Crystal & Symmetry & Case & Method & Result & experiment \\
\hline
RaCuP & P6$_{3}$/mmc, No. 194 & - & r2SCAN+rVV10 & density 7.26 g/cm³; cohesive energy 3.87 eV/atom; states at Fermi level 0.12 per eV per atom & - \\
Mg$_{3}$Hg$_{2}$In & Pmma, No. 51 & - & PBEsol & density 7.76 g/cm³; states at Fermi level 0.31 per eV per atom & - \\
CsRb$_{2}$(BH$_{4}$)$_{3}$ & Imm2, No. 44 & - & PBE0 & density 1.85 g/cm³ & - \\
RaMg$_{2}$N$_{2}$ & I4/mcm, No. 140 & - & r2SCAN & density 5.17 g/cm³; energy above competing phases 205 meV/atom; cohesive energy 3.44 eV/atom & - \\
Lu$_{2}$OSI$_{2}$ & P2$_{1}$/m, No. 11 & - & r2SCAN+D4 & density 6.24 g/cm³; energy above competing phases 67 meV/atom & - \\
InOF & Fddd, No. 70 & - & r2SCAN & density 6.57 g/cm³; energy above competing phases -29 meV/atom; cohesive energy 4.34 eV/atom & density 6.6 g/cm³ \\
rock-salt SnTe & Fm-3m & - & r2SCAN & density 6.33 g/cm³; cohesive energy 3.03 eV/atom & density 6.44 g/cm³ (rock salt, 300 K), cohesive energy 568 kJ/mol, or 2.94 eV per atom (heats of formation) \\
Tc2FeP4 & C2/m & - & PBEsol & density 6.75 g/cm³; states at Fermi level 0.50 per eV per atom & - \\
scheelite-type LuVO$_{4}$ & I4$_{1}$/a, No. 88 & - & PBEsol & density 7.17 g/cm³ & LuVO4 (zircon-type, I41/amd): density 6.266 g/cm³ (single crystal, 296 K, X-ray density, single-crystal X-ray diffraction) \\
TlSrPOS$_{3}$ & Pnma, No. 62 & - & r2SCAN & density 3.89 g/cm³; energy above competing phases 80 meV/atom; cohesive energy 4.12 eV/atom & - \\
NaAlSnS4 & I-4 & - & r2SCAN & density 2.74 g/cm³; energy above competing phases 32 meV/atom; cohesive energy 3.81 eV/atom & - \\
Rb$_{3}$Lu$_{2}$(AsO$_{4}$)$_{3}$ & R$\bar{3}$c, No. 167 & - & r2SCAN & density 5.03 g/cm³; energy above competing phases 39 meV/atom; cohesive energy 4.96 eV/atom & - \\
Ba$_{8}$HfSn$_{7}$O$_{24}$ & I4/mmm, No. 139 & - & r2SCAN & density 7.31 g/cm³; energy above competing phases -1 meV/atom; cohesive energy 5.46 eV/atom & - \\
BaMo$_{2}$As$_{2}$ & Amm2, No. 38 & - & r2SCAN+rVV10 & density 6.18 g/cm³; energy above competing phases 32 meV/atom; cohesive energy 4.75 eV/atom; states at Fermi level 0.52 per eV per atom & - \\
SnICl & P2$_{1}$/m, No. 11 & - & rev-vdW-DF2 & density 4.88 g/cm³; energy above competing phases 17 meV/atom & - \\
In4Ga3Se3 & P-3 & no spin & r2SCAN+rVV10 & density 5.92 g/cm³; cohesive energy 3.15 eV/atom; states at Fermi level 0.138 per eV per atom & - \\
Y$_{7}$Sc$_{3}$Ge$_{6}$ & P$\bar{6}$2m, No. 189 & - & PBE & density 5.16 g/cm³; energy above competing phases 45 meV/atom; cohesive energy 4.80 eV/atom; states at Fermi level 0.55 per eV per atom & - \\
Nd4Ti7O20 & P2/c & - & r2SCAN & density 5.06 g/cm³ & - \\
Tl2IBr & Fm-3m & - & r2SCAN+rVV10 & density 7.57 g/cm³; cohesive energy 2.73 eV/atom & - \\
YRu$_{3}$Si$_{2}$ & P6/mmm, No. 191 & - & r2SCAN & density 7.77 g/cm³; energy above competing phases 112 meV/atom; cohesive energy 6.09 eV/atom; states at Fermi level 0.59 per eV per atom & - \\
CrTe2Cl & Cmcm & - & r2SCAN+rVV10 & density 5.04 g/cm³; energy above competing phases 21 meV/atom; cohesive energy 3.22 eV/atom; states at Fermi level 0.02 per eV per atom & - \\
NaI3Br3 & Cm & - & r2SCAN+rVV10 & density 4.29 g/cm³; energy above competing phases 28 meV/atom; cohesive energy 1.95 eV/atom & - \\
LiScPt$_{2}$ & Fm$\bar{3}$m, No. 225 & - & r2SCAN & density 11.83 g/cm³; energy above competing phases 36 meV/atom; cohesive energy 5.26 eV/atom; states at Fermi level 0.38 per eV per atom & - \\
K$_{3}$NaV$_{2}$O$_{7}$ & C2/m, No. 12 & - & r2SCAN+rVV10 & density 2.89 g/cm³; energy above competing phases -18 meV/atom; cohesive energy 5.09 eV/atom & - \\
Tc$_{2}$CH & P6$_{3}$/mmc, No. 194 & - & r2SCAN & density 9.74 g/cm³; cohesive energy 5.65 eV/atom; states at Fermi level 0.369 per eV per atom & - \\
CuAlSeS & I2$_{1}$2$_{1}$2$_{1}$, No. 24 & - & r2SCAN & density 4.20 g/cm³; energy above competing phases 9 meV/atom; cohesive energy 4.10 eV/atom & - \\
SrPd$_{2}$Ga$_{2}$ & I4/mmm, No. 139 & - & r2SCAN & density 7.25 g/cm³; energy above competing phases 33 meV/atom; cohesive energy 3.87 eV/atom; states at Fermi level 0.51 per eV per atom & - \\
KCu$_{8}$Se$_{8}$ & P$\bar{3}$m1, No. 164 & - & r2SCAN+rVV10 & density 5.74 g/cm³; cohesive energy 3.57 eV/atom; states at Fermi level 0.63 per eV per atom & - \\
Cd$_{2}$SnBr$_{6}$ & P$\bar{3}$1m, No. 162 & - & r2SCAN & density 4.86 g/cm³; energy above competing phases 36 meV/atom; cohesive energy 2.44 eV/atom & - \\
β-MnSe & - & - & r2SCAN & density 4.46 g/cm³; energy above competing phases -204 meV/atom; cohesive energy 3.82 eV/atom & MnSe (cubic, Fm-3m): density 5.45 g/cm³ (298 K); MnSe (α, Fm-3m): cohesive energy 697.5 kJ/mol, or 3.615 eV per atom (298 K, mass spectrometry) \\
UZr3C4 & I4/mmm & - & r2SCAN & density 8.50 g/cm³; energy above competing phases 14 meV/atom; cohesive energy 7.45 eV/atom; states at Fermi level 0.47 per eV per atom & - \\
Cu2ZnSnS4 & Pc & - & r2SCAN & density 4.60 g/cm³; energy above competing phases 9 meV/atom; cohesive energy 3.59 eV/atom & Cu2ZnSnS4 (tetragonal, I-4): density 4.49 g/cm³ \\